crystal, space group, case, method, remark, result
alpha-CaF₂, -, "Na–H defect pair (Na(Ca)–Hᵢ), in its lowest form at each charge", DFT-r2SCAN, the supercell may bias an open shell's anisotropy; not checked against measurements, "lowest principal value of the elastic dipole (positive if it expands the crystal) (charge +1, Fermi level at the valence band top) -2.4 eV; middle principal value of the elastic dipole (positive if it expands the crystal) (charge +1, Fermi level at the valence band top) 4.5 eV; highest principal value of the elastic dipole (positive if it expands the crystal) (charge +1, Fermi level at the valence band top) 8.3 eV"
ordered Hf₀.₅Zr₀.₅O₂, Pc, "Sr incorporated on the Hf sublattice (Sr(Hf)), polar orthorhombic phase, Hf and Zr in alternate (001) planes, charge 0, atom: O with 1 O at 1.49 Å, 1 Hf at 2.13 Å, 1 Zr at 2.19 Å and 1 Sr at 2.61 Å, 2.6 Å from the defect", r2SCAN ΔSCF, such values missed their lab check, initial-state part of the O 1s shift (relative to the same site in the perfect crystal) 3.11 eV
m-HfO₂, -, "Mg–Ti defect pair (Mg(Hf)–Ti(Hf)), net spin 0 μB at charge 0 and 1 μB at charge -1, in a metastable form at charge 0", DD-r2SCAN, may be a broken-symmetry spin state; one charge is never the lowest (negative U), mass-weighted displacement ΔQ between the charge states (0/-1) 3.70 amu^½ Å; largest displacement of an atom between the charge states (0/-1) 0.17 Å
"hydroxylated α-cristobalite SiO₂(101) (single silanols, 4.9 OH/nm²)", -, "band of the C-H stretch of CH3 bonded to Mo (one mode per cell) at the reacting site after the step O-MoCl4* + AlMe3 → O-MoMeCl3* + AlMe2Cl (earlier: MoCl5 binds at O-H and loses Cl as HCl), 1.6 nm² cell", rev-vdW-DF2, the product may have lower forms, mean length of the stretching bonds 1.101 Å
wurtzite AlN, P63mc, "Zn on Al's site next to interstitial H, net spin 1 μB at charge -1 and 0 μB at charge -2", DD-r2SCAN, one charge is never the lowest (negative U); the pair isn't bound at some charges, transition level above valence band (-1/-2) 3.36 eV; transition level below conduction band (-1/-2) 3.29 eV
Al substituting for Co at the Σ9 (221)[1-10] symmetric tilt grain boundary in fluorite CoSi2, -, 0.79 solute atoms per nm², DFT-PBEsol, not checked against measurements, segregation energy from the same sort of site in bulk CoSi2 (negative if bound) (most stable site) -0.87 eV
the reaction Ni(Me-amd)2* → Ni(Me-amd)* + Me-amd* on Al/Ni-terminated NiAl(110) precovered with 12.2 Al per nm², -, "1.64 nm² cell, Me-amd: N,N'-dimethylacetamidinate", harmonic transition-state theory on optB88-vdW//rev-vdW-DF2, "the same calculation in rev-vdW-DF2 missed its lab check on clean surfaces' barriers; the barrier may be far too high, as the top wasn't joined to the reactant; no saddle, as the path falls straight to the products; may be too fast, as any rise to the separated fragments isn't counted; further bonds break past the saddle", log10 of the reaction probability per collision from the gas (300 °C) 0.0
bulk crystalline MgF₂, P42/mnm, etch reaction MgF2(s) + en(g) → MgF2(en)(g) (en = ethylenediamine), RPBE//r2SCAN+rVV10, only r2SCAN+rVV10 has a lab check's verdict, overall reaction energy per atom removed 1.38 eV
a-In-Ga-O (cation ratio In:Ga = 3:1), -, "Ga atom (bonded to 4 O; 3.77 Å from the defect) at an O vacancy holding one H (charge -1; as H on metal; the missing O was bonded to 2 In and 2 Ga; nearest metals Ga at 1.8 Å, In at 2.3 Å, In at 2.6 Å, Ga at 3.4 Å and Ga at 3.5 Å)", DFT-r2SCAN, "such values missed their lab check; a learned potential made the glass; the structure isn't a minimum in HSE06; it may ionize in a larger cell; metals trap two of the electrons, and in HSE06 such forms are almost never as stable as charge +1; includes a lasting rearrangement of the glass", quadrupole coupling C_Q of ⁷¹Ga -10.7 MHz; field-gradient asymmetry η 0.74
a-In-Zn-O (cation ratio In:Zn = 1:3), -, "Zn atom (with a share of the trapped electrons; neighbours O at 1.88, 1.97 and 2.13 Å; nearest metal In at 2.50 Å; 1.91 Å from the defect) at an O vacancy with one H 3.4 Å away (charge -1; as H on metal; the missing O was bonded to 4 Zn; the metals nearest to the vacant site are In at 1.8 Å, Zn at 1.9 Å, Zn at 1.9 Å, Zn at 2.7 Å and Zn at 3.1 Å)", DFT-r2SCAN, "not checked against measurements; a learned potential made the glass; it may ionize in a larger cell; metals trap two of the electrons, and in HSE06 such forms are almost never as stable as charge +1; without the cell's charged background, about 0.2 eV higher per unit of positive charge; with the core hole its sign may differ", initial-state Zn 1s binding-energy shift (relative to its element's mean in the defect-free film) 0.69 eV; initial-state Zn 1s binding-energy shift (relative to the same atom without the defect) 0.39 eV
a-Ga-Zn-O (cation ratio Ga:Zn = 1:2), -, "O atom (bonded to 2 Ga and 1 Zn; 3.20 Å from the defect) at interstitial H (charge +1; as a hydroxyl; nearest metals Ga at 2.3 Å, Zn at 2.4 Å, Ga at 2.4 Å, Ga at 2.6 Å and Zn at 2.7 Å)", HSE06 on r2SCAN geometries, such values missed their lab check; a learned potential made the glass, quadrupole coupling C_Q of ¹⁷O 5.53 MHz
amorphous In₂O₃, -, "In atom (bonded to 5 O and 1 H; to 6 O without the defect; 2.02 Å from the defect) at an O vacancy holding one H (charge -1; as H on metal; the missing O was bonded to 4 In; nearest metals In at 1.9 Å, In at 2.2 Å, In at 2.4 Å, In at 2.4 Å and In at 3.4 Å)", DFT-r2SCAN, "such values missed their lab check, which had only other elements; a learned potential made the glass; it may ionize in a larger cell; metals trap two of the electrons, and in HSE06 such forms are almost never as stable as charge +1; includes a lasting rearrangement of the glass", quadrupole coupling C_Q of ¹¹⁵In -275 MHz; field-gradient asymmetry η 0.62
sapphire (Al₂O₃), -, "Hg incorporated on the Al sublattice (Hg(Al)), charge 0, spin 1/2, about C1 symmetry, nucleus: O with 4 Al at 1.84 to 2.00 Å, 6.01 Å from the atom with the most spin", DFT-HSE06, -, principal ¹⁷O hyperfine value (smallest in size) -2.87 MHz; principal ¹⁷O hyperfine value (middle in size) -2.95 MHz; principal ¹⁷O hyperfine value (largest in size) -14.1 MHz; core-polarization part of the isotropic ¹⁷O hyperfine coupling 2.95 MHz
"amorphous mixed oxide of indium, gallium and zinc in the atomic proportions 3:2:1", -, "In atom (bonded to 5 O; to 6 O without the defect; 3.65 Å from the defect) at interstitial H (charge -1; as H on metal; nearest metals Ga at 1.7 Å, Ga at 1.9 Å, Ga at 2.8 Å, Ga at 2.9 Å and In at 3.3 Å)", DFT-r2SCAN, "not checked against measurements; a learned potential made the glass; usually not the lowest form at this charge; without the cell's charged background, about 0.2 eV higher per unit of positive charge; with the core hole its sign may differ", initial-state In 1s binding-energy shift (relative to its element's mean in the defect-free film) 0.11 eV; initial-state In 1s binding-energy shift (relative to the same atom without the defect) 0.08 eV
interstitial Li in amorphous GeSe, -, "charge +1, mean over cells", HSE06 on r2SCAN geometries, not checked against measurements; a learned potential made the glass, barrier to migrate 10 Å from its lowest site 0.58 eV
amorphous In-Ga-Zn oxide (In:Ga:Zn = 4:1:1), -, "In atom (bonded to 6 O; 2.79 Å from the defect) at interstitial H (charge +1; as a hydroxyl; nearest metals Ga at 2.6 Å, In at 2.6 Å, In at 2.8 Å, In at 3.0 Å and In at 3.3 Å)", DFT-r2SCAN, "such values missed their lab check, which had only other elements; a learned potential made the glass; the structure isn't a minimum in HSE06; includes a lasting rearrangement of the glass", quadrupole coupling C_Q of ¹¹⁵In -162 MHz; field-gradient asymmetry η 0.50